First-principles data

Q: What does r2SCAN+rVV10 give for Al5InGa2P6As2 in P1, no. 1 (remark: doubtful)?
A: The electron effective mass m* is 0.33 m0.

Q: What does r2SCAN meta-GGA give for Al12P9Sb2As in Cm (remark: doubtful)?
A: The electron effective mass m* is 0.33 m0.

Task: estimate the PBEsol+D3(BJ) result for Tl2O in R-3m, no. 166 (remark: doubtful: the gap is so narrow that the bands may be inverted).
Answer: electron effective mass m* 0.13 m0

Task: estimate the r2SCAN+rVV10 result for a sheet of 2H-MoTe2 in P63/mmc (2 layers) (remark: doubtful).
Answer: electron effective mass m* 0.53 m0

Task: estimate the r2SCAN meta-GGA result for Y2Sc3InN6 in Pm, no. 6.
Answer: electron effective mass m* 0.50 m0

Task: estimate the DFT (PBE) result for Li2TaNbO6 in R3, no. 146 (remark: doubtful).
Answer: electron effective mass m* 3.18 m0

Q: What does r2SCAN meta-GGA give for AlInGa6N8 in Cm, no. 8?
A: The electron effective mass m* is 0.18 m0.

Task: estimate the r2SCAN+D4 result for a nanosheet of In2SeS in R3m, no. 160 (4 layers).
Answer: electron effective mass m* 0.19 m0

Q: What does PBE+D3(BJ) give for a nanosheet of HfTiS4 in P2/m, no. 10 (2 layers) (remark: doubtful)?
A: The electron effective mass m* is 0.47 m0.

Task: estimate the r2SCAN meta-GGA result for GeHfSn4N8 in Pm, no. 6.
Answer: electron effective mass m* 0.18 m0

Task: estimate the BLYP result for Al3In3SbAs4P in Cm.
Answer: electron effective mass m* 0.07 m0

Q: What does r2SCAN meta-GGA give for Mg2Cd2HgSSe4 in Pm?
A: The electron effective mass m* is 0.12 m0.

Task: estimate the PBE+D3(BJ) result for a nanosheet of HfSSe in C2/m, no. 12 (3 layers) (remark: doubtful).
Answer: electron effective mass m* 0.32 m0

Task: estimate the DFT (PBE) result for InAlN2 in Cm, no. 8.
Answer: electron effective mass m* 0.17 m0

Q: What does MS2 give for K4Ag2NbVS8 in F222, no. 22?
A: The electron effective mass m* is 4.48 m0.

Q: What does r2SCAN meta-GGA give for Mo3WO12 in Im-3m, no. 229 (remark: doubtful)?
A: The electron effective mass m* is 0.23 m0.

Q: What does DFT (PBE) give for Ga4C3 in R-3m, no. 166 (remark: doubtful: the gap is so narrow that the bands may be inverted)?
A: The electron effective mass m* is 0.21 m0.

Task: estimate the DFT (PBEsol) result for LiAgCl2 in P4/mmm, no. 123.
Answer: electron effective mass m* 0.29 m0

Task: estimate the PBE+D3(BJ) result for RbKH2 in R-3m (remark: doubtful).
Answer: electron effective mass m* 0.50 m0

Q: What does GLLB-SC give for SnZnSe2 in R3m, no. 160 (remark: doubtful)?
A: The electron effective mass m* is 0.37 m0.

Q: What does DFT (PBEsol) give for HfZrSn2S8 in C2/m (remark: doubtful: the result may have an error that comes from the set-up or the analysis)?
A: The electron effective mass m* is 0.28 m0.

Task: estimate the r2SCAN meta-GGA result for CsKGe2I6 in R3m.
Answer: electron effective mass m* 0.32 m0

Q: What does rev-vdW-DF2 give for a nanosheet of WMoO6 in Pmn21, no. 31 (2 layers)?
A: The electron effective mass m* is 0.52 m0.

Q: What does DFT (PBE) give for MgZn3Si4N8 in P1?
A: The electron effective mass m* is 0.33 m0.